r2SCAN+rVV10 gives wurtzite ZnO with 8.33% Cd on the cation sublattice ((0001) film at -3% biaxial strain, one quasi-random Zn44Cd4O48 cell, single domain) (remark: this method missed its lab check) an effective thin-film piezoelectric coefficient d$_{33}$,f (substrate-clamped, along the surface normal) of 3.72 pm/V.